Simulation summary

According to DFT-r2SCAN, Y migration by the vacancy mechanism in TiSi2 (Cmcm) (on Ti's site, paired with a vacancy of Ti, axes a < c < b) has a m_Y at the TS of 0 μB, a relaxation volume ΔV_rel at the transition state of 27.0 Å^3, a d_min(Y-Si) at the TS of 2.63 Å and a d_min(Y-Ti) at the TS of 3.32 Å.